Computed values

| crystal | space group | case | theory | remark | activation energy of diffusion at a fixed vacancy concentration [eV] |
|---|---|---|---|---|---|
| VN | P-6m2 | bismuth diffusion via vacancies, on the V sublattice, in a pair with one V vacancy | RPBE on r²SCAN geometries | the same calculation in r2SCAN missed its lab check; a structure wasn't relaxed in its final electronic state | 1.81 |
| Ti2AlN | P63/mmc | Ir migration by the vacancy mechanism, on Al's site, paired with a vacancy of Al | PBEsol on r²SCAN geometries | the same calculation in r2SCAN missed its lab check | 0.89 |
| IrAl | Pm-3m | potassium diffusion via vacancies, substitutional on the Al site, paired with V_Al | r2SCAN | this method missed its lab check; the ideal crystal is unstable in this method; may not be converged with the cell's size; an upper bound | 2.56 |
| Pd2Si | P-62m | platinum diffusion via vacancies, substitutional on the Pd site, paired with V_Pd | optB86b-vdW on r²SCAN geometries | the same calculation in r2SCAN missed its lab check | 1.00 |
| Nb4N3 | I4/mmm | Au migration by the vacancy mechanism, on Nb's site, paired with a vacancy of Nb | PBEsol on r²SCAN geometries | the same calculation in r2SCAN missed its lab check | 3.08 |
| PtAl2 | Fm-3m | tungsten diffusion via vacancies, substitutional on the Al site, paired with V_Al | RPBE on r²SCAN geometries | the same calculation in r2SCAN missed its lab check | 1.53 |
| MoP | P-6m2 | tungsten diffusion via vacancies, substitutional on the Mo site, paired with V_Mo | RPBE on r²SCAN geometries | the same calculation in r2SCAN missed its lab check; a structure wasn't relaxed in its final electronic state | 4.09 |
| OsAl | Pm-3m | cadmium diffusion via vacancies, substitutional on the Al site, paired with V_Al | r2SCAN | this method missed its lab check; an upper bound | 3.37 |